- ordered Ta4Al0.5Ga0.5Ge in P422, no. 89, +2.4% biaxial strain in the (001) plane: PET-OMAD-S (machine-learned potential) (remark: without LO-TO splitting) highest-frequency Γ mode without LO–TO splitting 428 1/cm
- C1 Cd1 Hf2 in R-3m, no. 166: PET-OMat-S (machine-learned potential) VRH shear modulus G 70.53 GPa, Hill Young's modulus EH 176.3 GPa, elastic constant C11 264.9 GPa, elastic constant C12 62.12 GPa, elastic constant C13 53.68 GPa, elastic constant C33 199.1 GPa
- Ba2 Fe1 La1 O6 in Fm-3m, no. 225, on the lattice of Ba2ScFeO6: HSE06 lowest zone-centre optic mode frequency (negative when imaginary) -53.20 1/cm
- Pt1 S2 Se2 Ti1 in P3m1, no. 156: HSE06+D3(BJ) (remark: doubtful: it includes the strain energy of another functional's geometry) heat of formation -0.9 eV/atom
- ordered AlAs0.5Sb0.5 in I-42d, no. 122, +2.4% biaxial strain in the (001) plane: r2SCAN energy difference ΔE with respect to the unstrained lattice 9.071 meV/atom, ⟨σ∥⟩ (tension positive) 2.270 GPa
- ordered Ga0.25Al0.75As in Pmm2, no. 25: r2SCAN a 4.016 Å, lattice parameter b 8.032 Å, length of lattice vector c 5.668 Å, density 4.090 g/cm³, average nearest-neighbor distance 2.457 Å, average nearest-neighbor distance around As (CN = 4) 2.458 Å
- TaAl2 in P4/mmm: r2SCAN density of states within about 0.4 eV of the Fermi energy 0.564 states/eV per atom, Drude ħω_p (rms average over x, y and z) 4.159 eV, in-plane Drude plasma frequency 2.943 eV, Drude plasma energy ħω_p along the c axis 5.879 eV, direction-averaged ρλ 15.24 10⁻¹⁶ Ω m², bulk resistivity × MFP, basal plane 27.32 10⁻¹⁶ Ω m²
- C1 O3 Sr1 in R3m, no. 160, -0.75% uniaxial strain along [0001]: SCAN energy difference ΔE with respect to the unstrained lattice 0.253 meV/atom, σ (uniaxial, tension positive) -0.329 GPa
- ZnTe in P63mc, at 1 GPa: HSE06 a 4.313 Å, length of lattice vector c 21.18 Å, density 5.634 g/cm³, average nearest-neighbor distance 2.642 Å, minimum first-shell coordination distance d_min of Te 2.641 Å, longest center-to-vertex distance in the Te coordination polyhedron 2.651 Å; vs experiment: ZnTe (zincblende, F-43m) at ambient pressure: density 5.636 g/cm³
- ZnIn2ZrN4 in I-4, on the lattice of ZnSc2ZrN4: GW (G₀W₀@HSE06) computed Eg^dir 3.177 eV
- Na2YBiO4 in P2/m: PBEsol conduction-band effective mass 0.45 m0
- Fr2CuAgTiS4 in C222, +2% uniaxial strain along [010]: Hartree-Fock computed band-gap energy 8.7 eV
- ordered Mg0.5Zn0.25Cd0.25Te in Pm, no. 6, -1.2% biaxial strain in the (001) plane: r2SCAN computed band-gap energy 2.1 eV
- S5 V2 in P21/m, no. 11: LDA (remark: doubtful: it includes the strain energy of another functional's geometry) heat of formation -0.7 eV/atom
- Zn2Hg2SeTe3 in P3m1, -2.4% biaxial strain in the (10-10) plane: Stillinger-Weber (force field) (remark: without LO-TO splitting) highest-frequency Γ mode without LO–TO splitting 279 1/cm
- Sn1 V2 in I4/mmm, no. 139, at 3 GPa: r2SCAN lowest zone-centre optic mode frequency (negative when imaginary) 189.3 1/cm
- Ca1 Mg2 P2 in P-3m1, no. 164: PET-MAD-S 1.6 (machine-learned potential) mean κ_lat (T = 300 K) 7.909 W/m-K, phonon thermal conductivity perpendicular to the c-axis at room temperature 8.511 W/m-K, lattice thermal conductivity in the c direction at room temperature 6.706 W/m-K, directionally averaged lattice thermal conductivity at room temperature without isotope scattering 8.114 W/m-K
- Au2 Cu2 Sr1 Y1 in P-3m1, no. 164: r2SCAN density 8.783 g/cm³, average nearest-neighbor distance 2.784 Å, a 4.460 Å, length of lattice vector c 7.658 Å, average distance from the Cu site to its 3 nearest neighbors 2.575 Å
- Cu2 Ta1 W1 in Pm, no. 6: r2SCAN ν_VRH 0.407, polycrystalline longitudinal sound velocity 4.303 km s⁻¹, vt (polycrystal) 1.700 km s⁻¹, ΘD (elastic) 236.8 K
- Cu2 Hg1 Se4 Si1 in I-42m, no. 121, -1.5% biaxial strain in the (001) plane: HSE06 computed band-gap energy 1.1 eV
- Cl6 Lu1 Na3 in R3, no. 146: PET-MAD-S 1.6+D3(BJ) (machine-learned potential) (remark: without LO-TO splitting) highest-frequency Γ mode without LO–TO splitting 268 1/cm
- SrLi2GeS2Se2 in C2, +2% biaxial strain in the (001) plane: PBEsol lowest zone-centre optic mode frequency (negative when imaginary) 80.72 1/cm, mean high-frequency relative permittivity 5.619, isotropically averaged refractive index n(λ → ∞) 2.370
- cubic ZnS, +0.5% biaxial strain in the (111) plane: r2SCAN energy difference ΔE with respect to the unstrained lattice 0.412 meV/atom, ⟨σ∥⟩ (tension positive) 0.776 GPa
- Al1 Ca1 H1 Sn1 in P3m1, no. 156: LDA lowest zone-centre optic mode frequency (negative when imaginary) 135.1 1/cm